First-principles data

Crystal  Symmetry  Theory  E_form [eV atom⁻¹]  experiment
Fe4Al3  I4/mmm  r2SCAN  -0.20  -
rubidium pertechnetate  Pbcn  r2SCAN+rVV10  -1.84  -
Hf9TiSnO21  P-1  r2SCAN  -3.58  -
Ba23PbMo8O48  P1  r2SCANh  -2.74  -
Ce8Pt2ZrO20  P1  r2SCAN+U  -3.32  -
Sr4PdO5  I4/m  r2SCAN+rVV10  -2.45  -
tetragonal caesium tin iodide  -  r2SCAN+rVV10  -1.05  -
Al2Cr4O9  P-3c1  HSE06  -2.61  -
GaTaW8Se3S15  P-3m1  r2SCAN+rVV10  -0.84  -
Y16Bi15Te17  P-42m  r2SCAN+rVV10  -1.22  -
Na2Si2O5  P2/c  r2SCAN+rVV10  -2.74  Na2Si2O5 (SOL-A): formation enthalpy = -590.36 kcal/mol (298 K)
KGa2Ge  P4/nmm  r2SCAN+rVV10  -0.21  -